First-principles data

With r2SCAN+D3(BJ), we obtain for a sheet of NbSnS4 in C2/m (1 layer) a work function φ of 5.69 eV.